OFR2 predicts that HfSnO4 [Pnc2] has an average electron effective mass of 0.42 m₀.

LDA gives Cs2K2ZnBi2 [R-3m] an average electron effective mass of 0.19 m₀.